Sn8AuPd in C222, (100) biaxial strain, ε_∥ = +3%, ε_⊥ = 0
functional: r2SCAN
average nearest-neighbor distance: 2.853 Å
minimum distance from Pd to its nearest neighbors: 2.824 Å
distance from palladium to the furthest atom in its first coordination sphere: 2.872 Å

Hf3S4Se2, sheet, biaxially strained in plane by -1.5%
functional: r2SCAN
average nearest-neighbor distance: 2.553 Å
thickness excluding van der Waals radii: 3.075 Å
minimum distance from S to its nearest neighbors: 2.522 Å
distance from sulfur to the furthest atom in its first coordination sphere: 2.540 Å

Pb4As in I4/mmm
functional: PBE
remark: doubtful
average nearest-neighbor distance: 3.260 Å

C14 Mn2Ti, (0001) biaxial strain, ε_∥ = +2%, ε_⊥ = 0
functional: PBEsol
average nearest-neighbor distance: 2.469 Å
minimum distance from Ti to its nearest neighbors: 2.755 Å
distance from titanium to the furthest atom in its first coordination sphere: 2.916 Å

Cd2SeTe in R3m, in the Hg2SeTe lattice
functional: PBE
average nearest-neighbor distance: 2.754 Å
mean bond length between the Cd site and its 4 nearest neighbours: 2.803 Å

iron disulfide in Pnnm, in the FeSe2 lattice
functional: r2SCAN
average nearest-neighbor distance: 2.350 Å
mean bond length between the S site and its 4 nearest neighbours: 2.380 Å

CuSc in Pm-3m, in the ScAg lattice
functional: PBE
average nearest-neighbor distance: 2.978 Å
mean bond length between the Cu site and its 8 nearest neighbours: 2.978 Å

Ca2TiSiO6 in P4/mmm, -2.25% uniaxial strain along [001], other dimensions held
functional: PBE
average nearest-neighbor distance: 1.971 Å
minimum distance from Si to its nearest neighbors: 1.772 Å
distance from silicon to the furthest atom in its first coordination sphere: 1.863 Å

GeSiO4 in C2, (001) biaxial strain, ε_∥ = +1.5%, ε_⊥ = 0
functional: PBE
average nearest-neighbor distance: 1.658 Å
minimum distance from O to its nearest neighbors: 1.618 Å
distance from oxygen to the furthest atom in its first coordination sphere: 1.757 Å

cadmium metastannate in R32, under uniaxial strain of +2.25% in the [1-100] direction, other dimensions fixed
functional: PBEsol
average nearest-neighbor distance: 2.124 Å
minimum distance from O to its nearest neighbors: 2.074 Å
distance from oxygen to the furthest atom in its first coordination sphere: 2.221 Å

FeMg2O6, sheet
functional: PBEsol
average nearest-neighbor distance: 1.882 Å
thickness excluding van der Waals radii: 1.875 Å
unit cell dimension a: 5.238 Å
mean bond length between the Mg site and its 6 nearest neighbours: 2.064 Å

Ga3As2Sb in Imm2, in the In3As2Sb lattice
functional: PBEsol
average nearest-neighbor distance: 2.654 Å
mean bond length between the Ga site and its 4 nearest neighbours: 2.701 Å

Sc2InN3 in Immm, in the BiSc2N3 lattice
functional: PBE
average nearest-neighbor distance: 2.319 Å
mean bond length between the In site and its 6 nearest neighbours: 2.426 Å

Ti4AlN3 in P63/mmc, +3% uniaxial strain along [0001], other dimensions held
functional: PBEsol
average nearest-neighbor distance: 2.186 Å
minimum distance from Al to its nearest neighbors: 2.899 Å
distance from aluminum to the furthest atom in its first coordination sphere: 2.964 Å

SnTiCa2O6 in P4/mmm, in the Sr2TiSnO6 lattice
functional: PBE
average nearest-neighbor distance: 2.136 Å
mean bond length between the Ca site and its 12 nearest neighbours: 2.848 Å

TiCo2RuSi8 in Pmmm, in the RuCo2NiSi8 lattice
functional: r2SCAN
average nearest-neighbor distance: 2.279 Å
mean bond length between the Ti site and its 8 nearest neighbours: 2.479 Å